Simulation summary

crystal, space group, case, functional, remark, surface energy σ [J/m^2], experiment
AuAsO4(100) surface, I-4, 6.0 Å thick layer, HSE06, -, 0.39, -
Pt(110) surface, I4/mmm, 16.6 Å thick layer, OFR2, doubtful: it includes the strain energy of another functional's geometry, 1.66, Pt (Fm-3m): mean surface energy 2.28 J/m² (at the melting point)
Y2Se3, R-3c, "(0001) surface, 9.6 Å film", PBEsol, -, 0.15, -
Pd2PtSn2, Cmc21, "(100) surface, 6.5 Å film", r²SCAN, -, 1.16, -
intermetallic VPd2Au2(110) surface, I4/mmm, 5.9 Å thick layer, r2SCAN+SOC, -, 1.63, -
intermetallic YRhZn(10-10) surface, P-62m, 6.1 Å thick layer, MACE-MPA-0 (machine-learned potential), -, 1.24, -
PtAu3, P4/mmm, "(110) surface, 8.1 Å film", WC, doubtful: it includes the strain energy of another functional's geometry, 1.43, -
Zn5Se3Te2, R3m, "(11-20) surface, 8.2 Å film", r²SCAN, -, 0.31, -